First-principles data

HISS run on As on Si's site near the interface of Si4O5N2 on Si(001), 1.6 Å into the amorphous Si4O5N2 from interface 2, at a site bonded to 1 N + 3 O (remark: one site in one model; shallow levels aren't counted; includes a wider rearrangement of the stack) finished: stable charge with the Fermi level at the VBM of Si = 1 e, stable charge with the Fermi level at the CBM of Si = 0.00 e